## AgAuNb$_2$Sc$_2$ (P1, No. 1), Cm order
PBE results
density of states within about 0.4 eV of the Fermi energy: 0.801 states/eV per atom

## MoSeTe (P-6m2, No. 187), +3.6% shear strain between [11-20] and [1-100]
rev-vdW-DF2 results
calculated minimum direct band gap: 0.510 eV

## Heusler InNi$_2$Mg, -1.5% biaxial strain in the (001) plane
PBEsol results
remark: doubtful: it includes the strain energy of another functional's geometry
strain energy: -1.440 meV/atom

## B$_3$V$_3$N$_8$ (P-6, No. 174), -4.5% uniaxial strain along [1-100]
PBEsol results
volume: 9.4 Å3/atom

## Zn$_2$ScSe$_3$F (P-6m2, No. 187)
PBEsol results
volume: 17.1 Å3/atom

## Ga3SbS4 (I4/mmm), -1.5% biaxial strain in the (001) plane
RPBE results
remark: doubtful
density of states within about 0.2 eV of the Fermi energy: 0.444 states/eV per atom

## tetragonal TiBaO$_3$ (P4mm, No. 99), at 2 GPa
HSE06 results
calculated band gap E$_g$: 3.33 eV
measured: TiBaO3 (tetragonal, P4mm) at ambient pressure: band gap = 3.2 eV (approximate)

## NiPtGe$_2$ (P2$_1$/m, No. 11), +1% biaxial strain in the (001) plane
PET-OMat-S (machine-learned potential) results
volume: 15.4 Å3/atom

## wurtzite AlSb (P63mc)
GW (G0W0 from PBE) results
calculated band gap E$_g$: 1.52 eV
measured: AlSb (F-43m): band gap = 1.6 eV (300 K)

## GeSc4Te7 (P-3m1)
rVV10 results
remark: without LO-TO splitting
highest optical phonon frequency at Γ: 236 1/cm

## ordered Cd$_{0.25}$Hg$_{0.75}$Se (P-43m, No. 215), -0.5% biaxial strain in the (001) plane
PBEsol results
strain energy: 0.150 meV/atom
mean in-plane stress σ$_∥$ (positive = tensile): -0.173 GPa

## NiCo$_3$Si$_4$ (R3, No. 146), -4.5% uniaxial strain along [1-100], other dimensions held
PW91 results
calculated band gap E$_g$: 0.00 eV